1. Ca1 Cd1 O3 Zn1 (P3m1), -1.5% biaxial strain parallel to (0001): SevenNet-l3i5 (machine-learned potential) average volume per atom 15.6 A^3/atom
2. ordered Sc0.5Ga0.5N (P4/mmm), under 6 GPa pressure: SevenNet-0 (machine-learned potential) average volume per atom 10.5 A^3/atom
3. ordered Ta0.5Nb0.5Mo3 (P4/mmm): PET-OMat-S (machine-learned potential) minimum optical phonon frequency ω_min at the Γ point (imaginary modes negative) 68.19 cm^-1
4. ZrMoSe2Te2 (Pm): DFT-LDA average volume per atom 23.5 A^3/atom